Calculated properties

half-Heusler HfRhAs (F-43m) by r²SCAN -> modulus of rigidity (G) 61 GPa, Young's modulus 164 GPa
Bi2HfSc (#164) by r2SCAN+rVV10 -> modulus of rigidity (G) 43 GPa, Young's modulus 108 GPa
TcMoCsO7 (#31) by r2SCAN+U+rVV10 -> modulus of rigidity (G) 14 GPa, Young's modulus 38 GPa
Cs2Ba2Te3 (R-3m) by r2SCAN+rVV10 -> modulus of rigidity (G) 10 GPa, Young's modulus 26 GPa
SnZr2ScN2 (#194) by r²SCAN -> modulus of rigidity (G) 102 GPa, Young's modulus 256 GPa
Pt4Y3Ge6 (#11) by r²SCAN -> modulus of rigidity (G) 40 GPa, Young's modulus 108 GPa
CrBa3O5 (#140) by r2SCAN+U -> modulus of rigidity (G) 38 GPa, Young's modulus 99 GPa
MgTaN2 (I41/amd) by r²SCAN -> modulus of rigidity (G) 192 GPa, Young's modulus 464 GPa
Cd4ZnTe5 (R3m) by r2SCAN+rVV10 -> modulus of rigidity (G) 15 GPa, Young's modulus 40 GPa
Sb16Te3 (#166) by r2SCAN+D4 -> modulus of rigidity (G) 24 GPa, Young's modulus 60 GPa
HfSc2Ge7Te12 (#12) by r2SCAN+rVV10 -> modulus of rigidity (G) 28 GPa, Young's modulus 68 GPa
AlOsFeTa (#216) by r²SCAN -> modulus of rigidity (G) 151 GPa, Young's modulus 381 GPa
Nb2Ge (#62) by GGA-PBEsol -> modulus of rigidity (G) 100 GPa, Young's modulus 256 GPa
Pt2PdLa2Ba (#62) by r2SCAN+rVV10 -> modulus of rigidity (G) 17 GPa, Young's modulus 48 GPa
Ti4Ga2NaKO12 (#15) by r2SCAN+rVV10 -> modulus of rigidity (G) 32 GPa, Young's modulus 86 GPa
o-P2O5 by r²SCAN -> modulus of rigidity (G) 25 GPa, Young's modulus 63 GPa [expt.: P2O5 (amorphous): shear modulus = 12.1 GPa, Young's modulus = 31.3 GPa (293 K)]
Nb2Ti7N9 (#225) by r²SCAN -> modulus of rigidity (G) 185 GPa, Young's modulus 460 GPa
WMoSeS3 (Pnma) by r²SCAN -> modulus of rigidity (G) 29 GPa, Young's modulus 70 GPa
Y3PON4 (#140) by r²SCAN -> modulus of rigidity (G) 123 GPa, Young's modulus 302 GPa
Ti3ScC4 (#166) by r²SCAN -> modulus of rigidity (G) 155 GPa, Young's modulus 379 GPa
pretulite (ScPO4) by r²SCAN -> modulus of rigidity (G) 88 GPa, Young's modulus 226 GPa
MgSnO4H2 (#6) by r2SCAN+rVV10 -> modulus of rigidity (G) 41 GPa, Young's modulus 108 GPa
Y2LiKGe2S6 (#11) by r2SCAN+rVV10 -> modulus of rigidity (G) 21 GPa, Young's modulus 50 GPa
CsHf10RhZn3Bi4 (P4mm) by r2SCAN+rVV10 -> modulus of rigidity (G) 26 GPa, Young's modulus 69 GPa
Ga2Mn5N (#65) by r²SCAN -> modulus of rigidity (G) 77 GPa, Young's modulus 184 GPa
Gd15PbO24 (#148) by r²SCAN -> modulus of rigidity (G) 56 GPa, Young's modulus 148 GPa
W2TaScC4 (#186) by r²SCAN -> modulus of rigidity (G) 215 GPa, Young's modulus 524 GPa
Ta2Ba4S9 (#15) by r²SCAN -> modulus of rigidity (G) 19 GPa, Young's modulus 49 GPa
TiCu2O3 (#12) by r2SCAN+U -> modulus of rigidity (G) 14 GPa, Young's modulus 40 GPa
Mg4Li3NaSb4O16 (#5) by r²SCAN -> modulus of rigidity (G) 59 GPa, Young's modulus 150 GPa
Zr2N2Te (#194) by r²SCAN -> modulus of rigidity (G) 66 GPa, Young's modulus 171 GPa
Ta4Si2Te5S3 (P1) by r2SCAN+rVV10 -> modulus of rigidity (G) 29 GPa, Young's modulus 73 GPa